Simulation summary

| Crystal | Symmetry | Case | Theory | Remark | Result |
|---|---|---|---|---|---|
| nonpolar o-phase (Pbcn) HfO2 (011) film with 5 layers of metal ions and vacuum on both sides | - | indexed on a 4.9 × 5.7 × 5.2 Å cell, bare | HSE06 on r2SCAN+rVV10 geometries | not checked against measurements; it may have no barrier to the lower form; only metastable; the k-mesh can miss a band edge | electron affinity (from the bulk band edge, mean of both faces) 1.08 eV |
| isolated system of one neutral lithium atom and one neutral indium atom | - | lowest electronic state found | scalar-relativistic r2SCAN | - | highest occupied orbital energy (1.4 Å apart) -4.08 eV; highest occupied orbital energy (1.5 Å apart) -3.95 eV; highest occupied orbital energy (1.6 Å apart) -3.82 eV; highest occupied orbital energy (1.8 Å apart) -3.61 eV; highest occupied orbital energy (2 Å apart) -3.50 eV; highest occupied orbital energy (2.2 Å apart) -3.28 eV |
| abstraction reaction WF6 + SiH3 → WF5 + SiH3F in the gas phase | - | - | transition-state theory with Eckart tunneling on r2SCAN-D4//ωB97X-D3(BJ) | not checked against measurements; strong spin-orbit coupling is left out | log10 of the rate constant in cm³ molecule⁻¹ s⁻¹ (100 °C, high-pressure limit) -15.7; log10 of the rate constant in cm³ molecule⁻¹ s⁻¹ (200 °C, high-pressure limit) -15.1; log10 of the rate constant in cm³ molecule⁻¹ s⁻¹ (300 °C, high-pressure limit) -14.6; log10 of the rate constant in cm³ molecule⁻¹ s⁻¹ (400 °C, high-pressure limit) -14.2 |
| trivalent silicon defect (neighbors: 2 Ge + 1 O) near the interface of Si-lattice-matched strained Si0.75Ge0.25(001) with a HfO2-on-SiO2 dielectric | - | 0.4 Å into the Si0.75Ge0.25 from interface 4, the lower (001) face of Si0.75Ge0.25 against SiO2, total charge 0, reaction: Si• + HCl → Si-Cl + H | HSE06 | one path at one site in one model; the released atom ends up bonded, not free; not checked against measurements | energy of the initial state relative to the neutral dangling bond alone and HCl in the gas -0.27 eV; energy of the transition state relative to the neutral dangling bond alone and HCl in the gas 0.60 eV; reaction energy from separated reactants to separated products 0.20 eV |
| gaseous Al(CH2CHCH2)(C2H5)2 | - | - | PBE0-D3(BJ) | - | dipole moment 0.54 D; HOMO energy -6.53 eV; computed HOMO-LUMO gap 5.86 eV; zero-point energy 523.8 kJ/mol; standard entropy at 298 K 445 J/(mol K) |
| cubic IrAl | Pm-3m, #221 | migration of the O interstitial, at the highest saddle for diffusion in three dimensions, O next to 2 Al and 1 Ir | r²SCAN | the real crystal is probably full of vacancies, unlike this ideal one | shortest O-Al distance 1.73 Å; shortest O-Ir distance 2.12 Å; distance of O from the nearest ideal Al site 1.55 Å; length of O's hop 1.17 Å |
| alpha-quartz SiO2 | P3221 | Mg on Si's site next to interstitial H, charge -1, C1 symmetry, local vibrational mode: the 3rd highest of 3, mostly of atoms other than the defect's H, in a phonon gap | HSE06 at r2SCAN's lattice | its lab check passed, but had no case like this | harmonic wavenumber (72-site cell, one k-point) 923 cm-1 |
| gas-phase dissociative ionization e⁻ + Mo(EtCp)(NO) → Mo(EtCp)⁺ (rearranged) + NO + 2 e⁻ | - | - | ωB97M-V//ωB97X-D3(BJ) | not checked against measurements; a ground state's spin is unsure | thermochemical threshold energy at 0 K 8.74 eV |
| W(110) (clean surface) | - | tetrakis(dimethylamido)hafnium adsorbed on a full inhibitor layer of C6H6 (bound by C6H6 → C6H5* + ½ H2; 2.7 per nm²), 1.48 nm² cell | transition-state theory on rev-vdW-DF2//r2SCAN+rVV10 | not checked against measurements; with estimated vibrations | Arrhenius activation energy of molecular desorption (250 °C) 0.68 eV; log10 of the rate constant of molecular desorption in s⁻¹ (150 °C) 11.0; log10 of the rate constant of molecular desorption in s⁻¹ (250 °C) 12.6 |
| 2H-aluminium nitride | - | complex of Ge replacing Al and a native N interstitial, in its lowest form at each charge | HSE06 | not checked against measurements | transition level above valence band (0/-2) 4.50 eV; pressure coefficient of the transition level's height above the valence band (0/-2) 11 meV/GPa; pressure coefficient of the transition level's depth below the conduction band (0/-2) 32 meV/GPa |
| Si0.5Ge0.5(100)-(2×1):H (one H per dimer atom) | - | etch step (*Ge)Si(OH)3 + H2O(g) → *GeH + Si(OH)4(g) (H2O breaking the last Si-Ge back bond; once the site has reacted with 2 H2O), at the Si that starts bonded to O at 1.63, O at 1.64, O at 1.64 and Ge at 2.39 Å, whose 2.39 Å bond breaks, 1.22 nm² cell | rev-vdW-DF2//r2SCAN+rVV10 | not checked against measurements; one random arrangement of the alloy | adsorption energy before reaction (negative if bound) -0.42 eV |
| CoH(PF2)(PF3)* dissociation into CoH(PF3)* and PF2* on the Al/Co-terminated CoAl(110) surface | - | - | harmonic transition-state theory on rev-vdW-DF2 | this method missed its lab check on barriers | log10 of the forward rate constant in s⁻¹ (200 °C) 4.4; log10 of the forward rate constant in s⁻¹ (300 °C) 5.9; log10 of the forward rate constant in s⁻¹ (400 °C) 6.9 |
| InGaZnO4 (amorphous) | - | Ga atom (bonded to 5 O; 3.85 Å from the defect) at an O vacancy holding two H (charge 0; as two H on metals; the missing O was bonded to 3 In and 1 Zn; nearest metals Zn at 1.9 Å, In at 2.2 Å, In at 2.2 Å, In at 2.3 Å and Zn at 3.0 Å) | r²SCAN | not checked against measurements; a learned potential made the glass; with the core hole its sign may differ | initial-state Ga 1s binding-energy shift (relative to its element's mean in the defect-free film) 0.10 eV; initial-state Ga 1s binding-energy shift (relative to the same atom without the defect) 0.03 eV |
| gas-phase reaction WCl5 + cyclo[NHSiH2NHSiH2] → W(cyclo[NSiH2NHSiH2])Cl4 + HCl | - | second reactant: a molecular model of a silazane ring of two Si; surface modeled: silicon nitride | transition-state theory with Eckart tunneling on r2SCAN-D4//ωB97X-D3(BJ) | not checked against measurements; a structure keeps a stray imaginary mode; overstated, as the saddle lies below the reactants; strong spin-orbit coupling is left out | log10 of the rate constant in cm³ molecule⁻¹ s⁻¹ (100 °C, high-pressure limit) -13.0; log10 of the rate constant in cm³ molecule⁻¹ s⁻¹ (200 °C, high-pressure limit) -13.4; log10 of the rate constant in cm³ molecule⁻¹ s⁻¹ (300 °C, high-pressure limit) -13.7; log10 of the rate constant in cm³ molecule⁻¹ s⁻¹ (400 °C, high-pressure limit) -13.8 |
| Si(111) with a full monolayer of atomic H in atop positions | - | ordered monolayer of the alkene C4H8 (Si-H* + R-CH=CH2 → Si-CH2CH2R*, R = ethyl), 5.21 molecules per nm², 2 per cell | optB88-vdW on rev-vdW-DF2 geometries | not checked against measurements | reaction energy per molecule (from the uncoated surface and the gas, negative if favourable) -1.35 eV |
| tetragonal (P42/nmc) Hf0.5Zr0.5O2 with Bi on 18.8% of the cation sites and compensating vacancies on 4.69% of the O sites | - | stress-free, one quasi-random Hf13Zr13Bi6O61 cell | r2SCAN+rVV10 | the tetragonal cell is distorted, and is tetragonal only on average | mean Bader charge of Bi 2.00 e; mean Bader charge of Hf 2.73 e; mean Bader charge of Zr 2.69 e; mean Bader charge of O -1.35 e |
| an O vacancy with 2 N in place of 2 O beside it near the interface of amorphous Al2O3 on amorphous InGaZnO4 | - | 0.7 Å into the amorphous InGaZnO4 from interface 2 | HSE06 | one site in one model; the defect moves or rebonds away from this site | net spin moment (charge state -2) 0.00 μB |
| reaction CH3C(CH2)CH2* → tmm* + H* on Al-terminated RuAl(100) | - | tmm: trimethylenemethane | RPBE//rev-vdW-DF2 | - | activation barrier from the adsorbed reactant 1.10 eV |
| cubic elemental tantalum | Im-3m, #229 | freestanding 0.5-nm-thick (100)-oriented thin film, 3 atomic layers | r²SCAN | - | density of states at the Fermi level 0.785 states/(eV atom) |
| a-InGaZnO (In:Ga:Zn = 2:1:1) | - | O atom (bonded to 1 In, 1 Ga and 1 Zn; 3.29 Å from the defect) at interstitial H (charge -1; as H on metal; nearest metals In at 1.7 Å, Zn at 2.3 Å, Ga at 3.0 Å, In at 3.4 Å and In at 3.4 Å) | LAK on r2SCAN geometries | such values missed their lab check; a learned potential made the glass; usually not the lowest form at this charge | quadrupole coupling C_Q of ¹⁷O 4.77 MHz |
| the gas-phase reaction [MoH4]2 → 2 MoH4 | - | - | a collision-limit estimate on ωB97M-V//PBE0-D3(BJ) | not checked against measurements; spin-contaminated | log10 of an upper bound on the high-pressure rate constant in s⁻¹ (200 °C) -4.4; log10 of an upper bound on the high-pressure rate constant in s⁻¹ (300 °C) -0.8; log10 of an upper bound on the high-pressure rate constant in s⁻¹ (400 °C) 1.7 |
| gaseous Ir(iPr-amd) | - | name: (N,N'-diisopropylacetamidinato)iridium | r2SCAN-D4//ωB97X-D3(BJ) | not checked against measurements; a ground state's spin is unsure | adiabatic electron affinity (the anion is rearranged) 0.83 eV; anion vertical detachment energy (the anion is rearranged) 1.34 eV |
| bond cleavage in isolated VS⁻ to give V + S⁻ | - | - | ωB97M-V//ωB97X-D3(BJ) | not checked against measurements; a ground state's spin is unsure; spin-contaminated | dissociation energy at 0 K 3.33 eV |
| BCl3 on GaN(0001), top Ga atoms three-quarters OH-terminated and one-quarter H2O-terminated | - | coverage 0.95 per nm², intact | r2SCAN+rVV10 | the slab has an unscreened polarization field; the surface is metastable, as it has a lower form; at best metastable, as a reacted form is lower in r2SCAN+rVV10; a bond of the surface opens | shortest bond from adsorbate B to surface O 1.35 Å; shortest hydrogen bond (O-H···Cl, from the surface's H to the acceptor) 2.02 Å; largest change in B-Cl bond length on adsorption 0.213 Å |
| gas-phase dissociative electron attachment e⁻ + InH3(OMe2) → InH2(OMe2)⁻ (as loosely held pieces) + H | - | - | B2GP-PLYP-D3(BJ)//ωB97X-D3(BJ) | not checked against measurements | thermochemical threshold energy at 0 K 2.01 eV |
| surface reaction BCl2_ads → BCl_ads + Cl_ads on single-crystal Co(0001) | - | - | rev-vdW-DF2 | the saddle has no imaginary mode on a rigid slab; the saddle is mainly another motion than the bond's breaking | Cl-B distance in the transition state (breaking bond) 1.91 Å; net Bader charge on the adsorbate in the transition state -0.40 e; zero-point correction to the forward barrier -0.01 eV |
| D019 Al3Y | P63/mmc | r2SCAN structure | r2SCAN with spin–orbit coupling | - | ballistic conductance per area (across the (0001) plane) 0.565 ×10¹⁵ S/m²; ballistic conductance per area (across the (10-10) plane) 0.308 ×10¹⁵ S/m²; ballistic conductance per area (across the (11-20) plane) 0.317 ×10¹⁵ S/m²; ballistic conductance per area (across the (10-11) plane) 0.485 ×10¹⁵ S/m² |
| amorphous indium gallium oxide (In:Ga = 3:1 in atomic ratio) with interstitial fluorine | - | charge -1, as a fluoride ion, with F bonded to In at 2.20 Å, In at 2.24 Å | r²SCAN | a learned potential made the glass | highest harmonic wavenumber of the defect's atoms, with the host held 340 cm-1; Bader charge of that F -0.80 e |
| loss of a single Cl ligand (Al(acac)Cl2* → Al(acac)Cl* + Cl*) on RhAl(110) with mixed Al/Rh termination | - | acac: acetylacetonate | optB88-vdW//rev-vdW-DF2 | this method puts whole depositions too far uphill | reaction energy (each species adsorbed separately) -0.19 eV |
| a free-standing (001) film of 2 cation layers cut from polar orthorhombic (Pca21) Hf0.5Zr0.5O2 | - | polar axis c, Hf and Zr in alternate planes, with 2 × (O replaced by 2 F) on each face per 26 Å² cell, faces named by its polarization as cut | r2SCAN+rVV10 | not checked against measurements | energy of the crystal that it was cut from relative to the bulk monoclinic (P21/c) phase 39.3 meV per cation |
| the gas-phase dissociative ionization e⁻ + ReO2Me → Re(O)Me + O⁺ + 2 e⁻ | - | - | PBE0-D3(BJ)//ωB97X-D3(BJ) | not checked against measurements | thermochemical threshold energy at 0 K 20.55 eV |
| second transition state in the aqueous oxidation of the Si-Si bond of SiH2(OH)-SiH2SiH3 (a cluster model of silicon) by H2O2 | - | 3 further explicit waters, etchant at 1 mol/L, multistep oxidation; at this point: Si-O forms, Si-Si breaks, O-O breaks and H transfer | ωB97M-V/SMD//B3LYP-D4 | - | Si-Si Wiberg bond order (bond to the leaving group) 0.72; intrinsic atomic orbital charge on the central Si 1.03 e; intrinsic atomic orbital charge on the leaving Si 0.15 e |